Computed values

With r2SCAN, we obtain for gamma′-TaCo$_3$ a total magnetic moment per atom of 0.46 Bohr magnetons per atom. Calculations on HfRuRh$_2$In$_2$ [P4mm, No. 99] with r2SCAN yield a total magnetic moment per atom of 0.00 Bohr magnetons per atom. With r2SCAN, we obtain for Nd$_2$PtAl$_3$ [R$\bar{3}$m, No. 166] (remark: 4f moments left out) a total magnetic moment per atom of 0.00 Bohr magnetons per atom. With PBEsol, we obtain for PdHf$_3$O$_8$ [P2, No. 3] a total magnetic moment per atom of 0.00 Bohr magnetons per atom.